First-principles data

Bi4SeS (space group P-3m1) / r²SCAN / density of states within about 0.4 eV of the Fermi energy 0.461 states/eV per atom